When AgAl3CoNi (space group P4mm) is calculated with PBEsol+SOC, the electronic DOS in a window of about ±0.4 eV centered on the Fermi energy is 0.390 states/eV per atom, the largest on-site spin moment is 0.477 Bohr magnetons and the magnitude of the largest atomic orbital magnetic moment is 0.019 Bohr magnetons.
We ran GGA-PBEsol on In2Ir (space group Fddd) (+3% isotropic strain within the (001) plane) and found that its electronic DOS in a window of about ±0.4 eV centered on the Fermi energy is 0.557 states/eV per atom, its total energy per atom referenced to zero strain is 22.62 meV/atom and its ⟨σ_∥⟩ (tension positive) is 5.785 GPa.
When AsCaRh (space group P213) (under 4 GPa) is calculated with SCAN+rVV10, the electronic DOS in a window of about ±0.4 eV centered on the Fermi energy is 0.283 states/eV per atom.
When S2Sc4Te (space group Cmcm) (+1.5% isotropic strain within the (010) plane) is calculated with GGA-PBEsol, the electronic DOS in a window of about ±0.4 eV centered on the Fermi energy is 0.604 states/eV per atom, the total energy per atom referenced to zero strain is 2.747 meV/atom and the ⟨σ_∥⟩ (tension positive) is 1.505 GPa.